- AgCu8 (R-3), (0001) surface, 12.5 Å film: r2SCAN nearest-neighbor distance averaged over all atoms 2.537 Å, slab thickness d between the centres of the outermost atoms 10.46 Å, closest atom–atom distance 2.499 Å
- CaInGe (P63/mmc, no. 194): HISS mean density of states in a window of roughly ±0.4 eV centred on EF 0.138 states/eV per atom, polycrystalline shear modulus in the Voigt-Reuss-Hill approximation 28.83 GPa, VRH-averaged elastic modulus E 71.81 GPa, c11 101.3 GPa, c12 46.59 GPa, c13 27.51 GPa